{"compound": "bare Ru(0001) slab", "system": "N atom (in C6H18N3Sn; bonded to 2 C and Sn, and to Ru of the surface; one of 2 alike) of reacted Sn(NMe2)4 (split into C6H18N3Sn (on Ru) and C2H6N (on Ru)), surface concentration Γ = 0.99 nm⁻²", "method": "r²SCAN ΔSCF on r²SCAN+rVV10 geometries", "remark": "not checked against measurements; other products may be lower", "N 1s binding energy shift with respect to N bound to 2 C and one Sn in gas-phase TDMASn after adding the work function of the adsorbate-free surface [eV]": 0.08, "initial-state component of the N 1s chemical shift with respect to nitrogen bonded to 2 C and one Sn in gaseous tetrakis(dimethylamino)tin, after adding the work function of the surface before adsorption [eV]": 2.45, "final-state (screening) part of the N 1s shift (relative to N bonded to 2 C and Sn in gaseous Sn(NMe2)4, after adding the adsorbate-free surface's work function) [eV]": -2.37}
{"compound": "wurtzite AlN", "space_group": "P63mc", "system": "Ge on Al's site next to interstitial N, charge -2, atom: N with 1 Ge at 1.76 Å and 4 Al at 2.03 to 2.09 Å, part of the defect", "method": "PBEsol ΔSCF on r²SCAN geometries", "remark": "such values missed their lab check", "N 1s XPS chemical shift relative to the defect-free host [eV]": -2.25}